Calculations on Cu in an interstitial position next to Ca replacing Hf in m-HfO2 (charge 0, spin 1/2, about C1 symmetry, nucleus: Hf with 7 O at 2.05 to 2.22 Å and 1 Cu at 2.58 Å, 2.58 Å from the atom with the most spin) with DD-PBE0 on HSE06 geometries (remark: hardly checked against measurements for such a metal; the isotropic part lacks core polarization) yield a ¹⁷⁷Hf isotropic hyperfine parameter a_iso of -5.13 MHz and a ¹⁷⁷Hf anisotropic hyperfine parameter b (A∥ = a + 2b) of -0.29 MHz.